Crystal	Theory	Result
defect complex of a threefold-coordinated vacancy and an adjacent strontium impurity in HfO2 at Δμ(O) = −1 eV	VASP (PBEsol, Makov-Payne)	thermal ionization energy of the first trapped electron 0.977 eV; binding energy 1.79 eV
fourfold vacancy beside Zr and Al in Y2O3 at Δμ(O) = −2 eV	hybrid DFT (HSE06)	thermal ionization energy of the first trapped electron 2.47 eV; E_relax for the first trapped electron 0.991 eV; U_eff 0.856 eV
fourfold vacancy in ZrO2 at Δμ(O) = −3 eV	hybrid DFT (HSE06)	thermal ionization energy of the first trapped electron 2.06 eV; E_relax for the first trapped electron 1.18 eV; optical detrapping energy of the first captured electron 3.24 eV; U_eff 0.373 eV; binding energy 0.000 eV